Crystal, Symmetry, Theory, Result
orthorhombic Zr3TiIn, Cmcm, r2SCAN meta-GGA, orbital-resolved DOS at EF for Zr 4d (eV⁻¹ per Zr atom) 1.02; orbital-resolved DOS at EF for Ti 3d (eV⁻¹ per Ti atom) 0.84; orbital-resolved DOS at EF for In 5s (eV⁻¹ per In atom) 0.022; orbital-resolved DOS at EF for In 5p (eV⁻¹ per In atom) 0.29
ZrCrSi, Pnma, r2SCAN meta-GGA, orbital-resolved DOS at EF for Zr 4d (eV⁻¹ per Zr atom) 0.75; orbital-resolved DOS at EF for Cr 3d (eV⁻¹ per Cr atom) 0.67; orbital-resolved DOS at EF for Si 3p (eV⁻¹ per Si atom) 0.18
Cr2AsO6, P42/mnm, r2SCAN+U, orbital-resolved DOS at EF for Cr 3d (eV⁻¹ per Cr atom) 0.49; orbital-resolved DOS at EF for As 4s (eV⁻¹ per As atom) 0.001; orbital-resolved DOS at EF for As 4p (eV⁻¹ per As atom) 0.010; orbital-resolved DOS at EF for O 2p (eV⁻¹ per O atom) 0.15
cubic CuInCr4Te8, F-43m, r2SCAN+rVV10, orbital-resolved DOS at EF for Cu 3d (eV⁻¹ per Cu atom) 0.041; orbital-resolved DOS at EF for In 5s (eV⁻¹ per In atom) 0.028; orbital-resolved DOS at EF for In 5p (eV⁻¹ per In atom) 0.015; orbital-resolved DOS at EF for Cr 3d (eV⁻¹ per Cr atom) 0.029; orbital-resolved DOS at EF for Te 5s (eV⁻¹ per Te atom) 0.003; orbital-resolved DOS at EF for Te 5p (eV⁻¹ per Te atom) 0.070